First-principles data

SrZrO3 in Cmcm by r²SCAN shifted to the HSE06 gap => a-axis refractive index at 589 nm 2.02, b-axis refractive index at 589 nm 2.03, n (E ∥ c, λ = 589 nm) 2.02
LiVMoO₄Cl in P2₁/m by r²SCAN+U shifted to the HSE06 gap => refractive index extrapolated to infinite wavelength 2.19, electronic contribution to the dielectric constant 4.81, refractive index at 589 nm 2.92, long-wavelength refractive-index anisotropy 0.319, birefringence (λ = 589 nm) 1.313, direct absorption onset at α = 1 μm⁻¹ 1.99 eV